Task: estimate the ωB97X-D3(BJ) result for gaseous Ru(CO)4(PMe3)⁺ (doublet, cation of: tetracarbonyl(trimethylphosphine)ruthenium).
Answer: widest C–Ru–P angle 171 deg